Computed values

* the reaction Al(C2H5)3* → Al(C2H5)2* + C2H5* on Al/Rh-terminated RhAl(110) precovered with 5.9 Cl per nm², 1.01 nm² cell: optB88-vdW//rev-vdW-DF2 (remark: the same calculation in rev-vdW-DF2 missed its lab check on clean surfaces' barriers; the saddle has no imaginary mode on a rigid slab; the layer rearranges into a higher form than its reference, and a lower one may exist; it binds differently on the clean surface) coverage-induced shift of the transition-state energy from its clean-surface value, both relative to the gas phase 0.55 eV
* the gas-phase dissociative electron attachment e⁻ + P(NH2)(OtBu)2 → P(NH2)(OtBu)⁻ + OtBu: r2SCAN-D4//ωB97X-D3(BJ) (remark: not checked against measurements) thermodynamic threshold energy at 0 K 3.19 eV
* nitrogen-doped 2H-WS2 (P63/mmc) at a doping level of 3.7×10²⁰ atoms/cm³ (1% S-site substitution), non-SOC calculation, bulk layered phase, ordered array of charge-neutral dopants, undoped lattice constants from r2SCAN+rVV10: LAK on r2SCAN+rVV10 geometries (remark: not checked against measurements) energy difference between the valence band edge and the Fermi level (Ev − EF) 0.203 eV, depth of the Fermi level below the CBM 1.321 eV
* α-cristobalite SiO2(101) with 4.9 single silanols per nm², band of the bend of OH bonded to Si (mixed with the motion of the slab's own bonds; Si-O stretch of OH bonded to Si; the lower in wavenumber of 2 such; 2 modes per cell) at the reacting site before the step O-HfCl3* + O → O-HfOCl2* + Cl (earlier: HfCl4 binds at O-H and loses Cl as HCl), 1.6 nm² cell: r2SCAN+rVV10 (remark: less sure, as it couples to atoms that were held) weight of the assigned motion in the band 63 %